{"compound": "alpha-aluminum(III) oxide", "system": "As substituting for Al, charge -1, spin 1/2, about C3 symmetry, nucleus: O with 4 Al at 1.87 to 1.99 Å, 2.9 Å from the atom with the most spin, mean of 3 alike", "method": "HSE", "smallest-magnitude principal value of the ¹⁷O hyperfine tensor [MHz]": -17.3, "¹⁷O principal hyperfine coupling constant (middle by magnitude) [MHz]": -17.3, "¹⁷O HFC principal value A_ii (greatest in magnitude) [MHz]": -28.3, "core correction A_1c to the ¹⁷O Fermi-contact hyperfine coupling [MHz]": 2.46}
{"compound": "monoclinic HfO2", "space_group": "P21/c", "system": "interstitial Fe, charge +1, spin 3/2, about Ci symmetry, nucleus: O with 4 Hf at 2.16 to 2.26 Å, 3.11 Å from the atom with the most spin, mean of 2 alike", "method": "HSE", "smallest-magnitude principal value of the ¹⁷O hyperfine tensor [MHz]": 1.00, "¹⁷O principal hyperfine coupling constant (middle by magnitude) [MHz]": 1.41, "¹⁷O HFC principal value A_ii (greatest in magnitude) [MHz]": 1.58, "core correction A_1c to the ¹⁷O Fermi-contact hyperfine coupling [MHz]": -0.19}
{"compound": "indium gallium zinc oxide", "space_group": "P2/m", "system": "antisite Zn on the Ga sublattice adjacent to antisite Zn on the Ga sublattice, Ga and Zn ordered in rows, charge +1, spin 3/2, about Cs symmetry, nucleus: O with 2 Ga at 1.91 to 2.15 Å and 2 Zn at 1.98 to 2.01 Å, 4.32 Å from the atom with the most spin, mean of 2 alike", "method": "HSE", "smallest-magnitude principal value of the ¹⁷O hyperfine tensor [MHz]": 0.24, "¹⁷O principal hyperfine coupling constant (middle by magnitude) [MHz]": 0.35, "¹⁷O HFC principal value A_ii (greatest in magnitude) [MHz]": -13.0, "core correction A_1c to the ¹⁷O Fermi-contact hyperfine coupling [MHz]": 3.74}
{"compound": "cubic yttrium sesquioxide", "space_group": "Ia3̄", "system": "oxygen divacancy, charge -1, spin 1/2, about C2 symmetry, nucleus: O with 4 Y at 2.22 to 2.32 Å, 4.58 Å from the atom with the most spin, mean of 2 alike", "method": "HSE", "smallest-magnitude principal value of the ¹⁷O hyperfine tensor [MHz]": -3.58, "¹⁷O principal hyperfine coupling constant (middle by magnitude) [MHz]": -4.01, "¹⁷O HFC principal value A_ii (greatest in magnitude) [MHz]": -6.28, "core correction A_1c to the ¹⁷O Fermi-contact hyperfine coupling [MHz]": 0.59}
{"compound": "HfZrO4", "space_group": "Pc", "system": "interstitial O, polar orthorhombic phase, Hf and Zr in alternate (001) planes, charge +1, spin 1/2, about C1 symmetry, nucleus: O with 1 O at 1.31 Å, 1 Hf at 2.14 Å and 1 Zr at 2.21 Å, part of the defect and with the most spin", "method": "HSE", "remark": "this charge is never the stable one", "smallest-magnitude principal value of the ¹⁷O hyperfine tensor [MHz]": 43.9, "¹⁷O principal hyperfine coupling constant (middle by magnitude) [MHz]": 46.9, "¹⁷O HFC principal value A_ii (greatest in magnitude) [MHz]": -224, "core correction A_1c to the ¹⁷O Fermi-contact hyperfine coupling [MHz]": 75.2}
{"compound": "monoclinic zirconium(IV) oxide", "system": "Fe substituting for Zr, charge +2, spin 3, about C1 symmetry, nucleus: O with 1 Fe at 2.06 Å and 3 Zr at 2.12 to 2.24 Å, 2.06 Å from the atom with the most spin", "method": "HSE", "smallest-magnitude principal value of the ¹⁷O hyperfine tensor [MHz]": -8.55, "¹⁷O principal hyperfine coupling constant (middle by magnitude) [MHz]": -8.61, "¹⁷O HFC principal value A_ii (greatest in magnitude) [MHz]": -17.1, "core correction A_1c to the ¹⁷O Fermi-contact hyperfine coupling [MHz]": 2.60}
{"compound": "quartz (silicon(IV) oxide)", "space_group": "P3₂21", "system": "P substituting for Si adjacent to B substituting for Si, charge +1, spin 1/2, about C1 symmetry, nucleus: O with 2 Si at 1.59 to 1.62 Å, 2.64 Å from the atom with the most spin", "method": "HSE", "smallest-magnitude principal value of the ¹⁷O hyperfine tensor [MHz]": 2.66, "¹⁷O principal hyperfine coupling constant (middle by magnitude) [MHz]": 2.74, "¹⁷O HFC principal value A_ii (greatest in magnitude) [MHz]": -14.2, "core correction A_1c to the ¹⁷O Fermi-contact hyperfine coupling [MHz]": 4.55}
{"compound": "beta-gallium sesquioxide", "system": "Ga monovacancy adjacent to F substituting for O, charge +1, spin 3/2, on the Ga site with 4 O at a mean 1.84 Å and the O site with 3 Ga at a mean 1.91 Å, about Cs symmetry, nucleus: O with 3 Ga at 2.01 to 2.06 Å, 3.03 Å from the atom with the most spin", "method": "HSE", "remark": "the ground state is unsure", "smallest-magnitude principal value of the ¹⁷O hyperfine tensor [MHz]": 26.5, "¹⁷O principal hyperfine coupling constant (middle by magnitude) [MHz]": 26.6, "¹⁷O HFC principal value A_ii (greatest in magnitude) [MHz]": -103, "core correction A_1c to the ¹⁷O Fermi-contact hyperfine coupling [MHz]": 37.0}